Computed values

Task: estimate the HISS result for Zn_In near the a-HfO2/a-In2O3 interface (3.1 Å into the amorphous In2O3 from interface 1) (remark: one site in one model; a metastable level in HSE06; the glass itself may hold the carrier; includes a wider rearrangement of the stack; involves a charge at which the stack's own anions bond to each other; the same calculation in HSE06 missed its lab check).
Answer: E(+1/0) − E_V, with E_V of amorphous In2O3 2.47 eV